First-principles data

FePtSi2 in P21
functional: PBE
shortest interatomic contact: 2.407 angstrom

Rh2O3(II)-type In2O3
functional: r2SCAN0
calculated width of the largest electronic gap close to EF: 3.594 eV
calculated electronic gap between occupied and empty levels: 3.594 eV
measured: In2O3 (bixbyite, Ia-3): band gap 2.9 eV (direct)

HfSn3O8 in C222, V_Sn (q = 0) center (site 2 of 2), 36-atom host supercell
functional: r2SCAN+rVV10
net μ_spin per cell: 4 Bohr magnetons
largest atomic spin magnetic moment: 0.815 Bohr magnetons

InGaBi2 in P-4m2, (001) surface, 14.2 Å film
functional: LDA
average nearest-neighbor distance ⟨dNN⟩: 2.954 angstrom
vertical distance between the film's topmost and bottommost nuclei: 13.23 angstrom
shortest interatomic contact: 2.919 angstrom

Bi2O2Se in I4/mmm, (101) surface, 3.7 Å film
functional: PET-OMat-S (machine-learned potential)
γ_surf: 0.29 J/m²

HfTiBN in R3m
functional: MS2
N(E) within ~0.4 eV of EF: 0.233 states/eV per atom

rhombohedral Bi, (0001) surface plane, d_slab = 3.9 Å
functional: PET-OMAD-S (machine-learned potential)
γ_surf: 0.22 J/m²
measured: Bi (phase not stated): mean surface energy 0.55 J/m² (523 K)

TiVMnCo in P4mm
functional: PBE
N(E) within ~0.4 eV of EF: 0.796 states/eV per atom
degree of spin polarisation around EF: 30.62 %
largest atomic spin magnetic moment: 0.772 Bohr magnetons